KIBr2 [#166], Te(Br), substitution level 1/14 | DFT-LDA | total spin magnetic moment of the cell 1 μ_B | highest spin moment of any atom 0.599 μ_B
AuAgC4N4 [P2/c], Hg substituting for Ag, 1 in 4 | PBEsol+D3 | total spin magnetic moment of the cell 1 μ_B | highest spin moment of any atom 0.525 μ_B
RbAuZnS2 [C2/m], Br substituting for S, 1 in 12 | TASK | total spin magnetic moment of the cell 0.997 μ_B | highest spin moment of any atom 0.275 μ_B
Tl2PdFBr3 [#38], S(Br) (site 1 of 2), substitution level 1/12 | DFT-LDA (remark: doubtful: the moment doesn't fit the electron count, so bands are partly filled on this k-mesh) | total spin magnetic moment of the cell 0.630 μ_B | highest spin moment of any atom 0.344 μ_B
CaAgF4 [#15], V(Ag)^{0}, 24-atom simulation cell | DFT (PBEsol) | total spin magnetic moment of the cell 1 μ_B | highest spin moment of any atom 0.251 μ_B
WMn4Al [F-43m], Re substituting for Mn, 1 in 16 | r2SCAN meta-GGA (remark: doubtful) | total spin magnetic moment of the cell 18.62 μ_B
chalcopyrite-type zinc silicon phosphide, Ni(Zn), substitution level 1/8 | DFT-LDA (remark: doubtful: the moment doesn't fit the electron count, so bands are partly filled on this k-mesh) | total spin magnetic moment of the cell 1.33 μ_B | highest spin moment of any atom 0.533 μ_B
GaAl4N2P3 [#119], Pb(Al) (site 1 of 2), substitution level 1/20 | PBEsol+D3(BJ) | total spin magnetic moment of the cell 0.926 μ_B | highest spin moment of any atom 0.156 μ_B
wolframite-type scandium niobate [#13], Li(Nb), substitution level 1/4 | PBEsol+SOC | total spin magnetic moment of the cell 4 μ_B | highest spin moment of any atom 0.663 μ_B | magnitude of the largest atomic orbital magnetic moment 0.005 μ_B
AsS2 [P21], Ru substituting for S (site 8 of 8), 1 in 16 | DFT (PBEsol) | total spin magnetic moment of the cell 0.000 μ_B | highest spin moment of any atom 0.000 μ_B
Mg2PbMnO6 [#146], Ta(Pb), substitution level 1/4 | r2SCAN meta-GGA | total spin magnetic moment of the cell 13 μ_B | highest spin moment of any atom 2.928 μ_B
Sr5S4Se [#12], As(S) (site 2 of 2), substitution level 1/12 | TASK | total spin magnetic moment of the cell 0.975 μ_B | highest spin moment of any atom 0.375 μ_B
InAl3N4 [Pm], C substituting for N (site 4 of 4), 6.25% C | r²SCAN+rVV10 | total spin magnetic moment of the cell 1 μ_B | highest spin moment of any atom 0.313 μ_B
scandium oxyfluoride [#92], Cl(O), x_Cl = 25% | r2SCAN meta-GGA | total spin magnetic moment of the cell 1 μ_B | highest spin moment of any atom 0.230 μ_B
Cu2InAlO4 [#12], V(Cu)^{0} (site 1 of 3), 32-atom simulation cell | r²SCAN+rVV10 | total spin magnetic moment of the cell 1 μ_B | highest spin moment of any atom 0.173 μ_B
Ti2VPd9 [#123], v(Pd)^{0} (site 4 of 4), 48-atom simulation cell | r2SCAN meta-GGA (remark: doubtful: the k-mesh, or the interpolation on it, may be too coarse) | total spin magnetic moment of the cell 7.273 μ_B | highest spin moment of any atom 1.978 μ_B
Mg2Ga2S5 [#164], V(Ga)^{0}, 36-atom simulation cell | PBEsol+SOC | total spin magnetic moment of the cell 2.996 μ_B | highest spin moment of any atom 0.897 μ_B | magnitude of the largest atomic orbital magnetic moment 0.003 μ_B
RhCoNi4Al6 [#25], Co(Al)^{0} (next to 6 Al, 2 Co, 4 Ni and 2 Rh), 24-atom simulation cell | HSE06 hybrid DFT (remark: doubtful) | total spin magnetic moment of the cell 7.121 μ_B
MnZnCr4S8 [#216], V(S)^{0} (next to 3 Cr and 1 Zn), 28-atom simulation cell | PBEsol+U (remark: doubtful: the moment doesn't fit the electron count, so bands are partly filled on this k-mesh) | total spin magnetic moment of the cell 15.08 μ_B | highest spin moment of any atom 4.456 μ_B
gallium(II) sulfide [#166], Ti(Ga), substitution level 1/14 | r²SCAN+D3(BJ)-ATM | total spin magnetic moment of the cell 1 μ_B | highest spin moment of any atom 0.782 μ_B
InTaO4 [I41md], neutral Ta-on-In antisite, 24-atom cell | r2SCAN meta-GGA (remark: doubtful: the moment doesn't fit the electron count, so bands are partly filled on this k-mesh) | total spin magnetic moment of the cell 1.608 μ_B | highest spin moment of any atom 0.725 μ_B
bismuth oxyselenide [#139], Si(Se), substitution level 1/5 | vdW-DF2 | total spin magnetic moment of the cell 1.997 μ_B
Sn2Si5CGe6 [#1], Cu(i)^{0}, 28-atom simulation cell | vdW-DF2 (remark: doubtful) | total spin magnetic moment of the cell 0.002 μ_B | highest spin moment of any atom 0.000 μ_B
ZnAl2GeN4 [I-42m], Ag substituting for Zn, 1 in 5 | DFT-LDA | total spin magnetic moment of the cell 0.985 μ_B | highest spin moment of any atom 0.235 μ_B
CdGa2Se2Te2 [#5], Bi(Te), substitution level 1/10 | PBEsol+D3(BJ) | total spin magnetic moment of the cell 0.997 μ_B | highest spin moment of any atom 0.217 μ_B
hcp Co [P63/mmc], Hf substituting for Co, 1 in 36 | DFT-LDA (remark: doubtful) | total spin magnetic moment of the cell 52.1 μ_B
Sr2MgPoO6 [#12], Br(Po), substitution level 1/4 | DFT (PBEsol) | total spin magnetic moment of the cell 0.926 μ_B | highest spin moment of any atom 0.113 μ_B
Fr2HCl [R-3m], neutral Fr vacancy, 28-atom cell | DFT (PBEsol) | total spin magnetic moment of the cell 1 μ_B | highest spin moment of any atom 0.180 μ_B
double perovskite Sr2CoNbO6 [#225], Hf(Nb), substitution level 1/4 | r2SCAN meta-GGA (remark: doubtful: the cells may be in different spin or electronic states, so their differences needn't come from the stated change) | total spin magnetic moment of the cell 17 μ_B | highest spin moment of any atom 3.195 μ_B
YSc5InN7 [#8], V(Sc)^{0} (site 4 of 5), 28-atom simulation cell | r2SCAN meta-GGA (remark: doubtful: the moment doesn't fit the electron count, so bands are partly filled on this k-mesh) | total spin magnetic moment of the cell 2.144 μ_B | highest spin moment of any atom 0.445 μ_B
K2WO3S [#2], Ta(W), substitution level 1/4 | TASK | total spin magnetic moment of the cell 1 μ_B | highest spin moment of any atom 0.374 μ_B
CaOF [C2/m], P substituting for O, 1 in 8 | rMS-RPBEl | total spin magnetic moment of the cell 1 μ_B | highest spin moment of any atom 0.287 μ_B